1. CuPt (No. 221), compare: structure: PBEsol against the same structure PBEsol total energy minus that of the lower structure in the attempt's report 65 meV atom⁻¹